When Sn₂Pd₄Mg (space group R-3m, no. 166) is calculated with DFT-PBEsol, the density of states N(E) averaged over approximately EF ± 0.4 eV is 0.471 states/eV per atom.

We ran DFT-PBEsol on the (11-20) surface of IrCo2NiGa4 (space group R-3m) (10.3 Å film) and found that its surface energy is 1.41 J/m2.

We ran DFT-PBEsol on the (10-10) surface of TaMo5 (space group P-3m1) (11.6 Å film) and found that its density of states N(E) averaged over approximately EF ± 0.2 eV is 0.733 states/eV per atom.

When Pb_Ga (site 1 of 2) in Ga₂CdSe₂Te₂ (space group P1, no. 1) (10% Pb-doped) is calculated with DFT-r2SCAN, the a is 5.979 Å, the b-axis lattice constant is 6.048 Å, the lattice constant c is 7.112 Å, the average nearest-neighbor distance at the 4-coordinate dopant site is 2.908 Å and the relative change in mean atomic volume is 1.635 %.

When Sn_Zr (site 1 of 2) in Zr₄Sr₃BaO₁₂ (space group Pm, no. 6) (substitution level 1/8) is calculated with B3LYP, the calculated largest Eg near the Fermi energy is 5.603 eV and the calculated occupied-unoccupied gap is 5.603 eV.

When Cu_Ge× in CuGeF₆ (space group P-1, no. 2) (32-atom supercell, referenced to the pure elements) is calculated with SOGGA11 (remark: doubtful: it includes the strain energy of another functional's geometry), the E_form is 5.75 eV.

When In₄Ag₂Sc (space group P4/mmm, no. 123) is calculated with DFT-r2SCAN, the density of states N(E) averaged over approximately EF ± 0.4 eV is 0.347 states/eV per atom.

When Ni_Sn in Sr2PbO4-type SnCd₂O₄ (substitution level 1/4) is calculated with DFT-HSE06, the a is 5.537 Å, the b-axis lattice constant is 9.887 Å, the lattice constant c is 3.139 Å, the average nearest-neighbor distance at the 6-coordinate dopant site is 1.911 Å and the relative change in mean atomic volume is -3.076 %.

We ran GFN1-xTB (tight binding) on ordered ZrSe₀.₅S₀.₅ (space group Imma, no. 74) (remark: doubtful: it relaxed to a cell whose proportions differ from the given one's by over 8%) and found that its density of states N(E) averaged over approximately EF ± 0.4 eV is 3.508 states/eV per atom.

We ran DFT-HSE06 on Pd₄Mo₄VTi₃ (space group I4mm, no. 107) and found that its ΔHf is -0.42 eV/atom.

When the (110) surface of WCrFeAl (space group F-43m) (4.1 Å film) is calculated with DFT-r2SCAN, the magnetization M is 0.79 Bohr magnetons per atom.

We ran DFT-HSE06 on V_Sb× (site 1 of 3) in Al₃GaIn₂Sb₆ (space group P-4m2, no. 115) (24-atom supercell, referenced to the pure elements) (remark: doubtful: it includes the strain energy of another functional's geometry) and found that its E_form is 3.08 eV.

We ran DFT-r2SCAN on Hf_V in Cu3Au-type Ir₃V (substitution level 1/8) and found that its density of states N(E) averaged over approximately EF ± 0.4 eV is 0.544 states/eV per atom.

We ran DFT-r2SCAN on Ca3Pd4Bi2 (space group C2/m) and found that its volume per atom is 23.7 A^3/atom.

We ran DFT-r2SCAN on Nb substituting for V in CaVO2 (space group C2/m) (1 in 8) and found that its maximum spin magnetic moment on a single atom is 2.310 μB.

When Pb_Si (site 1 of 2) in two-layer pseudowollastonite (CaSiO₃) (space group C2/c, no. 15) (substitution level 1/6) is calculated with DFT-HSE06, the a is 11.96 Å, the b-axis lattice constant is 6.866 Å, the lattice constant c is 10.77 Å, the average nearest-neighbor distance at the 4-coordinate dopant site is 2.026 Å and the relative change in mean atomic volume is 3.317 %.